DFT (r2SCAN) gives BeAl2Ge2O8 (space group #142) a heat of formation of -2.56 eV atom⁻¹.
DFT (r2SCAN) gives Ni12GeSb3 (space group #123) a heat of formation of -0.11 eV atom⁻¹.